Computed values

Q: What does HSE06 on r2SCAN geometries give for an O atom (bonded to 1 In and 3 Zn; 2.46 Å from the defect) at interstitial H (charge -1; as H on metal; nearest metals Zn at 1.6 Å, Ga at 1.7 Å, Zn at 3.0 Å, Zn at 3.2 Å and Ga at 3.3 Å) in InGaZnO4 in the amorphous phase (remark: such values missed their lab check; a learned potential made the glass; usually not the lowest form at this charge)?
A: The ¹⁷O quadrupole coupling C_Q (eQV_zz/h) is 2.34 MHz.